Formula	System	Theory	Remark	Result
6-layer WS₂ stacked AbA BcB CaC BcB CaC BcB from bottom to top	stacking listed bottom to top, anions in uppercase	rev-vdW-DF2	not checked against measurements	interlayer spacing between layers 1 and 2 from the bottom (nearest atomic planes) 3.052 Å; interlayer spacing between layers 2 and 3 from the bottom (nearest atomic planes) 3.051 Å; interlayer spacing between layers 3 and 4 from the bottom (nearest atomic planes) 3.051 Å; interlayer spacing between layers 4 and 5 from the bottom (nearest atomic planes) 3.051 Å; interlayer spacing between layers 5 and 6 from the bottom (nearest atomic planes) 3.051 Å
4L GaSe (AbbA/BccB/AbbA/BaaB)	stacking listed bottom to top, anions in uppercase	r2SCAN+rVV10	-	interlayer spacing between layers 1 and 2 from the bottom (nearest atomic planes) 3.308 Å; interlayer spacing between layers 2 and 3 from the bottom (nearest atomic planes) 3.301 Å; interlayer spacing between layers 3 and 4 from the bottom (nearest atomic planes) 3.331 Å
6-layer stack of BN in Ab Ca Ab Ca Ab Bc stacking	stacking listed bottom to top, anions in uppercase	rev-vdW-DF2	not checked against measurements	interlayer spacing between layers 1 and 2 from the bottom (nearest atomic planes) 3.269 Å; interlayer spacing between layers 2 and 3 from the bottom (nearest atomic planes) 3.258 Å; interlayer spacing between layers 3 and 4 from the bottom (nearest atomic planes) 3.257 Å; interlayer spacing between layers 4 and 5 from the bottom (nearest atomic planes) 3.258 Å; interlayer spacing between layers 5 and 6 from the bottom (nearest atomic planes) 3.272 Å